First-principles data

With r2SCAN+rVV10, we obtain for N-covered Mo(110) at a coverage of 10.7 N atoms/nm², starting from the clean surface (A = 0.84 nm² per surface cell) (remark: a rebuilt layer, which a real surface needn't reach; this method missed its lab check on level shifts) a vacuum level relative to the Fermi level of 4.52 eV and a work function change upon surface modification of -0.14 eV.
With r2SCAN on r2SCAN+rVV10 geometries, we obtain for a Mo atom (bonded to 6 F) of intact adsorbed MoF6 on bare (010) surface of NiSi (space group Pnma, b < a and b < c) (surface coverage 0.89 nm⁻²) (remark: the thin slab distorts; the surface is metastable, as it has a lower form; partly dissociated, with a bond stretched by over 18%; at best metastable, as a reacted form is lower) a Bader atomic charge q(Mo) in the electronic ground state of 2.48 e, a Mo Bader charge (core-hole state, incl. hole charge) of 2.25 e, a spin magnetic moment localised on the molybdenum site in the ground state (GS) of 1.62 Bohr magnetons, a local spin moment of Mo in the presence of the core hole of 2.35 Bohr magnetons and an extra electrons in the adsorbate's Bader volumes with the core hole relative to the ground state (overestimate of charge transfer) of 1.06.
Calculations on the O atom (of those within 4 Å) whose 1s level changes most at interstitial H (charge -1) in In-Zn-O in the amorphous phase (In:Zn at. ratio 1:1) with r2SCAN ΔSCF (remark: not checked against measurements; a learned potential made the glass; some sites may ionize in a larger cell; some sites include a lasting rearrangement of the glass; most sites probably have a lower form) yield a 1σ scatter in ΔEB(O 1s) over 16 sites of 0.33 eV.
Calculations on the aqueous cleavage of the Si-O bond of SiF3-OSi(OH)3 (a cluster model of SiO2) by two HF (3 further explicit waters, etchant at 1 mol/L, its parts already together, associative path) with PBE0-D3(BJ)/SMD//B3LYP-D4 (remark: this method missed its lab check; the change with temperature is unreliable) yield a log₁₀(k_TST/s⁻¹) per bond (80 °C, [preassociated etchant] = 1 M) of 5.0.
With HSE06//r2SCAN+rVV10, we obtain for the removal of one surface atom as ZnCl2(g) on rearranged OH-bearing amorphous InGaZnO4 surface at an adsorbed HCl coverage of 5.2 nm⁻² (A = 1.16 nm² per surface cell) (remark: not checked against measurements; a rebuilt layer, which a real surface needn't reach; an upper bound; one patch of a glass that a learned potential made) an E_removal (easiest site found, any ligands from the surface) of 1.97 eV.
With DFT-r2SCAN, we obtain for the (111) coherent twin boundary in InAs [F-43m] (rotational twin, in-plane biaxial tension, ε = +2%) an expansion normal to the fault plane of 0.011 Å and a −eΔφ across the fault, going toward the cation face (φ = electrostatic potential) of 0.021 eV.
Calculations on Y-Nb co-doped m-ZrO2 (P21/c), 12.5 cat% Y and 12.5 cat% Nb (zero stress, one Zr24Y4Nb4O64 special quasirandom structure (SQS)) with r2SCAN+rVV10 yield an average low-frequency dielectric constant at constant strain of 21.3, a smallest principal value of εr^S (static) of 16.9, an ε2^S (static, ε1^S ≤ ε2^S ≤ ε3^S, principal values) of 22.6 and a largest principal static dielectric constant at fixed strain of 24.5.
Calculations on a surface O atom (bonded to Si, and to Hf of the adsorbate; 0.4 Å below the adsorbate-free surface's top heavy atom) beside the adsorbed product of the step O-Hf(NEtMe)3* + H → O-Hf(NEtMe)2(NMeCHMe)* + H2 (earlier: Hf(NEtMe)4 binds at O-H and loses NEtMe as HNEtMe) on hydroxylated α-cristobalite SiO2(101) (single silanols, 4.9 OH/nm²) (surface coverage 0.61 nm⁻²) with r2SCAN on r2SCAN+rVV10 geometries (remark: the product may have lower forms) yield a Bader atomic charge q(O) in the electronic ground state of -1.49 e and an O Bader charge (core-hole state, incl. hole charge) of -0.85 e.